Q: What does r2SCAN+rVV10 give for a BiO2(100) (C2/c)/AlInN2(100) (Pmc21) [wurtzite (11-20)] stack?
A: The work of separation is 1.34 J/m², the shortest distance across is 1.83 Å and the interface dipole is -1.47 eV.

Q: What does r2SCAN+rVV10 give for a LiI(100) (Fm-3m)/Ca3BiN(100) (Pm-3m) stack, coincidence cell 2?
A: The work of separation is 0.694 J/m², the shortest distance across is 1.85 Å and the interface dipole is 0.342 eV.